[DFT (r2SCAN)] cubic molybdenum(VI) oxide (remark: without LO-TO splitting): highest zone-center phonon = 528 cm-1 [experiment: MoO3 (Pnma): highest zone-centre phonon 996 cm⁻¹ (298 K, b_u Mo-O stretch, infrared)]